DFT results

Q: What does r2SCAN give for CdInF$_{5}$ [C2/c, No. 15]?
A: The ρ is 4.87 g/cm³, the E$_{compound}$ − E$_{competing}$ phases is 48 meV/atom and the crystal binding energy relative to isolated atoms is 3.75 eV atom⁻¹.